We ran r²SCAN+rVV10 on Ca$_{2}$ZnBiAs (No. 11) and found that its average volume of calcium atoms by Bader partitioning is 15.6 Å3, its average volume of zinc atoms by Bader partitioning is 21.6 Å3, its average volume of bismuth atoms by Bader partitioning is 49.8 Å3 and its average volume of arsenic atoms by Bader partitioning is 37.1 Å3.
We ran r²SCAN+rVV10 on TiTeO$_{3}$F$_{2}$ (No. 11) and found that its average volume of titanium atoms by Bader partitioning is 6.7 Å3, its average volume of tellurium atoms by Bader partitioning is 16.9 Å3, its average volume of oxygen atoms by Bader partitioning is 14.4 Å3 and its average volume of fluorine atoms by Bader partitioning is 14.4 Å3.
When Rb$_{2}$LiUCl$_{6}$ (No. 225) is calculated with r²SCAN+U, the average volume of rubidium atoms by Bader partitioning is 31.1 Å3, the average volume of lithium atoms by Bader partitioning is 3.7 Å3, the average volume of uranium atoms by Bader partitioning is 21.0 Å3 and the average volume of chlorine atoms by Bader partitioning is 34.7 Å3.
When double perovskite Ba$_{2}$NiMoO$_{6}$ is calculated with r²SCAN+U, the average volume of barium atoms by Bader partitioning is 20.8 Å3, the average volume of nickel atoms by Bader partitioning is 8.9 Å3, the average volume of molybdenum atoms by Bader partitioning is 8.3 Å3 and the average volume of oxygen atoms by Bader partitioning is 12.1 Å3.
We ran DFT-r2SCAN on Pd5AgGa (P4/mmm) and found that its average volume of palladium atoms by Bader partitioning is 16.9 Å3, its average volume of silver atoms by Bader partitioning is 15.4 Å3 and its average volume of gallium atoms by Bader partitioning is 11.1 Å3.
We ran r²SCAN+rVV10 on C$_{12}$H$_{6}$O$_{2}$Br$_{4}$ (No. 5) and found that its average volume of carbon atoms by Bader partitioning is 9.8 Å3, its average volume of hydrogen atoms by Bader partitioning is 5.3 Å3, its average volume of oxygen atoms by Bader partitioning is 15.9 Å3 and its average volume of bromine atoms by Bader partitioning is 33.9 Å3.
When RbBiS$_{2}$ (No. 166) is calculated with r²SCAN+rVV10, the average volume of rubidium atoms by Bader partitioning is 27.5 Å3, the average volume of bismuth atoms by Bader partitioning is 22.3 Å3 and the average volume of sulfur atoms by Bader partitioning is 31.8 Å3.
We ran r²SCAN+rVV10 on KUH$_{2}$Br$_{8}$ (No. 2) and found that its average volume of potassium atoms by Bader partitioning is 23.1 Å3, its average volume of uranium atoms by Bader partitioning is 18.6 Å3, its average volume of hydrogen atoms by Bader partitioning is 5.3 Å3 and its average volume of bromine atoms by Bader partitioning is 40.1 Å3.
When Ac$_{2}$O$_{2}$Se (No. 164) is calculated with DFT-r2SCAN, the average volume of actinium atoms by Bader partitioning is 23.5 Å3, the average volume of oxygen atoms by Bader partitioning is 16.7 Å3 and the average volume of selenium atoms by Bader partitioning is 35.3 Å3.
We ran DFT-r2SCAN on ordered In$_{0.75}$Ga$_{0.25}$ (No. 225) and found that its average volume of indium atoms by Bader partitioning is 25.2 Å3 and its average volume of gallium atoms by Bader partitioning is 22.7 Å3.
When Tl$_{3}$CdBr$_{6}$ (No. 14) is calculated with r²SCAN+rVV10, the average volume of thallium atoms by Bader partitioning is 28.7 Å3, the average volume of cadmium atoms by Bader partitioning is 16.9 Å3 and the average volume of bromine atoms by Bader partitioning is 35.8 Å3.
When HfPdZnAl (F-43m) is calculated with DFT-r2SCAN, the average volume of hafnium atoms by Bader partitioning is 13.8 Å3, the average volume of palladium atoms by Bader partitioning is 22.8 Å3, the average volume of zinc atoms by Bader partitioning is 16.8 Å3 and the average volume of aluminum atoms by Bader partitioning is 10.9 Å3.
When silicon (Si) (No. 11) is calculated with DFT-r2SCAN, the average volume of silicon atoms by Bader partitioning is 20.6 Å3.
We ran DFT-r2SCAN on La$_{3}$Pd$_{4}$Al$_{7}$ (No. 12) and found that its average volume of lanthanum atoms by Bader partitioning is 21.6 Å3, its average volume of palladium atoms by Bader partitioning is 28.4 Å3 and its average volume of aluminum atoms by Bader partitioning is 14.2 Å3.
When RbNa$_{2}$Sn$_{2}$Br$_{7}$ (No. 44) is calculated with r²SCAN+rVV10, the average volume of rubidium atoms by Bader partitioning is 34.5 Å3, the average volume of sodium atoms by Bader partitioning is 9.6 Å3, the average volume of tin atoms by Bader partitioning is 22.7 Å3 and the average volume of bromine atoms by Bader partitioning is 41.6 Å3.
We ran DFT-r2SCAN on CaLaAu$_{2}$Zn$_{2}$ (No. 164) and found that its average volume of calcium atoms by Bader partitioning is 13.9 Å3, its average volume of lanthanum atoms by Bader partitioning is 22.7 Å3, its average volume of gold atoms by Bader partitioning is 30.6 Å3 and its average volume of zinc atoms by Bader partitioning is 19.1 Å3.
When CsAgHgSe2 (Cmme) is calculated with r²SCAN+rVV10, the average volume of cesium atoms by Bader partitioning is 37.8 Å3, the average volume of silver atoms by Bader partitioning is 24.8 Å3, the average volume of mercury atoms by Bader partitioning is 24.0 Å3 and the average volume of selenium atoms by Bader partitioning is 32.7 Å3.
We ran r²SCAN+rVV10 on Pt$_{2}$IrO$_{6}$ (No. 12) and found that its average volume of platinum atoms by Bader partitioning is 13.0 Å3, its average volume of iridium atoms by Bader partitioning is 12.9 Å3 and its average volume of oxygen atoms by Bader partitioning is 11.0 Å3.
When LaAuAl$_{5}$ (No. 123) is calculated with DFT-r2SCAN, the average volume of lanthanum atoms by Bader partitioning is 21.7 Å3, the average volume of gold atoms by Bader partitioning is 38.0 Å3 and the average volume of aluminum atoms by Bader partitioning is 16.2 Å3.
When La$_{4}$NSe$_{2}$S (No. 10) is calculated with r²SCAN+rVV10, the average volume of lanthanum atoms by Bader partitioning is 22.5 Å3, the average volume of nitrogen atoms by Bader partitioning is 18.4 Å3, the average volume of selenium atoms by Bader partitioning is 32.0 Å3 and the average volume of sulfur atoms by Bader partitioning is 26.6 Å3.
We ran r²SCAN+rVV10 on C$_{16}$H$_{16}$O$_{4}$S (No. 2) and found that its average volume of carbon atoms by Bader partitioning is 10.2 Å3, its average volume of hydrogen atoms by Bader partitioning is 6.0 Å3, its average volume of oxygen atoms by Bader partitioning is 17.3 Å3 and its average volume of sulfur atoms by Bader partitioning is 6.8 Å3.
When InNbB2O6 (Pmn21) is calculated with DFT-r2SCAN, the average volume of indium atoms by Bader partitioning is 30.8 Å3, the average volume of niobium atoms by Bader partitioning is 9.0 Å3, the average volume of boron atoms by Bader partitioning is 1.7 Å3 and the average volume of oxygen atoms by Bader partitioning is 16.3 Å3.
When PtSiP (No. 61) is calculated with DFT-r2SCAN, the average volume of platinum atoms by Bader partitioning is 20.1 Å3, the average volume of silicon atoms by Bader partitioning is 10.1 Å3 and the average volume of phosphorus atoms by Bader partitioning is 17.6 Å3.
When SrNbSbO$_{6}$ (No. 163) is calculated with DFT-r2SCAN, the average volume of strontium atoms by Bader partitioning is 17.9 Å3, the average volume of niobium atoms by Bader partitioning is 9.0 Å3, the average volume of antimony atoms by Bader partitioning is 9.0 Å3 and the average volume of oxygen atoms by Bader partitioning is 15.8 Å3.
We ran DFT-r2SCAN on CaAg6Sn6 (Immm) and found that its average volume of calcium atoms by Bader partitioning is 15.5 Å3, its average volume of silver atoms by Bader partitioning is 19.7 Å3 and its average volume of tin atoms by Bader partitioning is 25.9 Å3.
When Fe$_{6}$Zn$_{2}$Al (No. 12) is calculated with DFT-r2SCAN, the average volume of iron atoms by Bader partitioning is 13.1 Å3, the average volume of zinc atoms by Bader partitioning is 12.5 Å3 and the average volume of aluminum atoms by Bader partitioning is 8.1 Å3.
When ThRuIn (No. 12) is calculated with DFT-r2SCAN, the average volume of thorium atoms by Bader partitioning is 23.8 Å3, the average volume of ruthenium atoms by Bader partitioning is 22.3 Å3 and the average volume of indium atoms by Bader partitioning is 23.6 Å3.
We ran DFT-r2SCAN on Ca4SiAs (P4/mmm) and found that its average volume of calcium atoms by Bader partitioning is 16.8 Å3, its average volume of silicon atoms by Bader partitioning is 57.6 Å3 and its average volume of arsenic atoms by Bader partitioning is 51.0 Å3.
We ran DFT-r2SCAN on LaRhAs (No. 109) and found that its average volume of lanthanum atoms by Bader partitioning is 21.4 Å3, its average volume of rhodium atoms by Bader partitioning is 22.2 Å3 and its average volume of arsenic atoms by Bader partitioning is 22.5 Å3.
We ran DFT-r2SCAN on YZrCu4 (Pmmm) and found that its average volume of yttrium atoms by Bader partitioning is 14.9 Å3, its average volume of zirconium atoms by Bader partitioning is 15.1 Å3 and its average volume of copper atoms by Bader partitioning is 17.3 Å3.
When ZrNi$_{4}$Zn (No. 216) is calculated with DFT-r2SCAN, the average volume of zirconium atoms by Bader partitioning is 12.9 Å3, the average volume of nickel atoms by Bader partitioning is 12.4 Å3 and the average volume of zinc atoms by Bader partitioning is 13.0 Å3.
When CuAu$_{5}$Bi (No. 123) is calculated with DFT-r2SCAN, the average volume of copper atoms by Bader partitioning is 11.4 Å3, the average volume of gold atoms by Bader partitioning is 19.8 Å3 and the average volume of bismuth atoms by Bader partitioning is 26.5 Å3.